NbSeTe (R3m) by rVV10 -> lowest ω$_{opt}$(Γ) (< 0 if imaginary) 103.2 cm-1
MnFe$_4$Ni$_5$(110) surface (P4/m), 11.7 Å thick film by PBEsol -> mean nearest-neighbor separation 2.418 angstrom, z$_{max}$ − z$_{min}$ of the slab's atomic positions 10.79 angstrom, minimum interatomic distance 2.343 angstrom
Hf$_3$GeO$_8$ (P2/m), neutral Hf monovacancy (VHf) (site 1 of 2), 24-atom supercell, elemental reference states by MACE-MPA-0+D3(BJ) (machine-learned potential) -> energy of formation 16.52 eV
Cs$_3$TeO$_4$F (P$\bar{4}$3m), neutral Te monovacancy (VTe), 36-atom supercell by HSE06 -> average outward displacement of the defect's nearest neighbors -0.540 angstrom, largest displacement magnitude among host-lattice atoms 0.540 angstrom
SnBiSbTe$_4$ (P2/m), sheet, 1-layer by r²SCAN+rVV10 -> VBM depth below vacuum 5.04 eV
Ba$_2$CaPt$_7$Al$_2$ (R$\bar{3}$m), neutral Pt-on-Al antisite defect (PtAl), 48-atom supercell by r2SCAN -> average outward displacement of the defect's nearest neighbors 0.138 angstrom, largest displacement magnitude among host-lattice atoms 0.185 angstrom
Zr$_3$Zn$_4$In$_2$ (C2/m) by vdW-DF-C09 -> electronic density of states near the Fermi level (within about 0.2 eV) 0.467 states/eV per atom
RbNaHgF6 (P312) by PBEsol (remark: without LO-TO splitting) -> highest phonon wavenumber at q = 0 (without LO–TO splitting) 444 cm-1
LaSbP$_2$(010) surface (Cm), 4.0 Å thick film by PBEsol+D3(BJ) -> CBM depth below vacuum 4.86 eV
Sc$_4$Ga$_3$Si (Pmm2), neutral Si monovacancy (VSi), 32-atom supercell by r²SCAN+SOC -> electronic density of states near the Fermi level (within about 0.4 eV) 0.743 states/eV per atom
CaCu$_3$Si$_3$GeO$_{12}$ (R$\bar{3}$) by PBEsol+U -> highest spin moment of any atom 0.691 μ_B
FePd$_5$(010) surface (Cmmm), 17.2 Å thick film by HSE06 -> electronic density of states near the Fermi level (within about 0.2 eV) 0.443 states/eV per atom, spin polarisation near the Fermi level -56.85 %, highest spin moment of any atom 3.841 μ_B